Within r2SCAN+rVV10, Ru3 cluster adsorbed on the clean (001) surface of monoclinic WO₃ (unreacted with the surface) (remark: this method missed its lab check; an atom lies within the surface) is found to have an energy of the heaped or upright form less the flat-lying form of 0.60 eV.
a 4-atom Sn cluster on TiN(111), with a full layer of F in the places of the next N (unreacted with the surface) was studied in DFT (PBEsol) (remark: the same calculation in r2SCAN+rVV10 missed its lab check; an idealized termination), where its energy of the heaped or upright form less the flat-lying form equals 0.04 eV.
Within RPBE, the RuAl(110)-supported Co_4 cluster (bare support) (unreacted with the surface) (remark: the same calculation in r2SCAN+rVV10 missed its lab check; a larger cell may hold a lower, longer shape) is found to have an energy of the heaped or upright form less the flat-lying form of 1.11 eV.
a 4-atom Mn cluster on bare Si(100), with buckled dimers (p(2×2)) (unreacted with the surface) was studied in DFT (PBEsol) (remark: the same calculation in r2SCAN+rVV10 missed its lab check; an atom lies within the surface; the heaped form may be barely stable, or a saddle; its magnetic state differs between methods; the flat form isn't level), where its energy of the heaped or upright form less the flat-lying form equals 0.02 eV.
Within r2SCAN+rVV10, a 6-atom Mn cluster supported on H-covered Ru(0001) (one full layer of H, all in fcc hollows) (unreacted with the surface) (remark: this method missed its lab check; a larger cell may hold a lower, longer shape; rests on an intact structure that is metastable against reacting with the surface) is found to have an energy of the heaped or upright form less the flat-lying form of 0.61 eV.
a 2-atom Ni cluster on β-Si3N4(10-10) with 4.5 NH2 and 4.5 NH per nm² (unreacted with the surface) was studied in rev-vdW-DF2 (remark: the same calculation in r2SCAN+rVV10 missed its lab check; may include a change of the surface itself; an atom lies within the surface; a lower flat form between the capping groups may have been missed; rests on an intact structure that is metastable against reacting with the surface), where its energy of the heaped or upright form less the flat-lying form equals 0.00 eV.